Calculated properties

RuIr (#166), (11-20) face, 8.1 Å slab by PBEsol -> work function φ 4.69 eV
Hf4Co7Ge6 (#229), neutral Hf vacancy, 34-atom supercell, elemental reference states by AM05 (remark: doubtful: it includes the strain energy of another functional's geometry) -> E_f 3.43 eV
TiSnSe4 (#164), neutral Se vacancy (next to 3 Ti), 24-atom simulation cell by PBE+D3(BJ) -> average outward movement of the atoms coordinating the defect site 0.283 Å, maximum host-atom displacement 0.297 Å
ThNiIn (P-62m), (10-10) surface, 6.3 Å film by r²SCAN -> avg. NN distance r_NN 2.755 Å, vertical distance between the film's topmost and bottommost nuclei 4.951 Å, minimum nearest-neighbour distance 2.625 Å